{"compound": "2H-WSe2 (space group P63/mmc) with Sb replacing 2.08% of the Se atoms (6.7×10²⁰ cm⁻³)", "system": "layered bulk, periodic dopants (q = 0), undoped r2SCAN+rVV10 cell, w/o SOC", "method": "r²SCAN on r²SCAN+rVV10 geometries", "remark": "the same calculation in HSE06 missed its lab check", "plasma effective mass of holes (undoped host, rigid bands, same carrier density) [m₀]": 0.858, "unscreened plasmon energy of the undoped host at matched hole density in the rigid-band approximation (RBA) [eV]": 1.04}
{"compound": "cubic diamond (Fd-3m) with 1.56% substitution of C by As (dopant density 2.8×10²¹ cm⁻³)", "system": "neutral dopants arranged periodically, fixed undoped r2SCAN cell, without spin-orbit interaction", "method": "DFT-r2SCAN", "remark": "the same calculation in HSE06 missed its lab check", "Drude effective mass of the dopant-free host with as many conduction electrons, modelled with rigid bands [m₀]": 0.431, "unscreened plasma energy of the undoped host in the rigid-band approximation at the same electron concentration [eV]": 2.98}